Mn on the In site (Mn_In) in InP (charge -1, spin 5/2, about Td symmetry, nucleus: P with 4 In at 2.55 to 2.57 Å, 6.43 Å from the atom with the most spin, mean of 12 alike) was studied in r2SCAN on HSE06 geometries (remark: the isotropic part lacks core polarization), where its ³¹P isotropic hyperfine interaction a_iso equals 4.54 MHz and its dipolar ³¹P hyperfine coupling T (A∥ = A_iso + 2T) equals 0.52 MHz.
A Te–vacancy defect pair (Te_P–Vac_Ga) in GaP (charge -1, spin 1/2, about Cs symmetry, nucleus: P with 3 Ga at 2.31 to 2.33 Å, 3.73 Å from the atom with the most spin, mean of 2 alike) was studied in PBEsol on HSE06 geometries (remark: the isotropic part lacks core polarization; in a test radical the isotropic part was over 25% off the all-electron value), where its ³¹P isotropic hyperfine interaction a_iso equals 73.2 MHz and its dipolar ³¹P hyperfine coupling T (A∥ = A_iso + 2T) equals 16.9 MHz.